With LDA, we obtain for chalcopyrite CdGeP2 in #122 (+0.8% biaxial strain parallel to (110)) a threshold energy for strong absorption (10 per micrometer) of 1.668 eV, a reflectance R at λ = 589 nm of 43.88 %, a refractive index at 589 nm of 4.205, an extinction coefficient κ (λ = 589 nm) of 1.696, a refractive index at 193 nm of 1.305 and an extinction coefficient κ (λ = 193 nm) of 2.491. In the lab, unstrained CdGeP2 (chalcopyrite, I-42d) shows a refractive index of 3.15 (at 10600 nm).
With HSE06+D3(BJ), we obtain for C3H6S in #14 (external pressure of 3 GPa) an electron band mass of 2.33 m₀.
With r2SCAN, we obtain for Mn2FeSi in #216 a DOS within ~0.2 eV of EF of 0.438 states/eV per atom, a mean Fermi velocity ⟨vF⟩ of 4.407 10⁵ m/s, a DOS spin polarization near EF of 13.08 % and a largest local spin magnetic moment μ_spin of 3.185 μB.
Calculations on HfZrTi2Nb4Ge4 in #38 with vdW-DF2 yield a DOS within ~0.4 eV of EF of 0.576 states/eV per atom.
With evGW0@r2SCAN, we obtain for Ti4Co3IrP4 in #215 a calculated band gap Eg of 1.42 eV.
With PET-OMAD-S (machine-learned potential), we obtain for In2Ga2PSb3 in #156 a heat of formation of -0.05 eV atom⁻¹.
With MACE-MPA-0 (machine-learned potential), we obtain for V5CrRu4 in #123 (remark: without LO-TO splitting) a maximum zone-center phonon frequency (no LO-TO splitting) of 302 cm^-1.
With PBEsol, we obtain for CoCuO4 in #65 (constrained to the IrCuO4 lattice) a DOS within ~0.2 eV of EF of 0.776 states/eV per atom, a DOS spin polarization near EF of -31.82 % and a largest local spin magnetic moment μ_spin of 1.036 μB.
Calculations on MnFeCo2Pd6 in #11 with PBEsol yield an atomic volume of 13.5 A^3/atom.
With HSE06, we obtain for AgZnGaS3 in #8 (+2% biaxial strain parallel to (001)) (remark: doubtful) a hole conductivity effective mass (directional harmonic mean) of 1.194 m₀.
With PBEsol, we obtain for Ta5Ru in #12 (biaxially strained by -1.5% in the (001) plane, cell otherwise fixed) a DOS within ~0.2 eV of EF of 0.653 states/eV per atom, a strain energy of 13.00 meV atom⁻¹ and an avg. in-plane stress (+ = tension) of -8.463 GPa.
With HSE06+D3(BJ), we obtain for C12H12S4 in #14 (external pressure of 4 GPa) a calculated lowest direct band-gap energy E_dir of 1.924 eV and a hole conductivity effective mass (directional harmonic mean) of 0.615 m₀.
Calculations on Ba2AgMg4Al3 in #115 with LDA yield a DOS within ~0.2 eV of EF of 0.617 states/eV per atom.
Calculations on Ca3PbSe4 in #123 with WC yield a calculated lowest direct band-gap energy E_dir of 0.966 eV.
With MS-B86bl, we obtain for Ta2Co2Al in #127 a DOS within ~0.2 eV of EF of 0.619 states/eV per atom.
With PBEsol, we obtain for Sn4PbSe5 in #87 a heat of formation of -0.46 eV atom⁻¹.